Simulation summary

At the r2SCAN+rVV10 with HSE06 band edges level, Ba2TiS4 (No. 11) shows a n type limit below conduction band of 0.35 eV.